{"compound": "KICl2(001) surface", "space_group": "C2/c", "system": "17.3 Å thick film", "method": "LDA", "valence band maximum below the vacuum level [eV]": 6.38}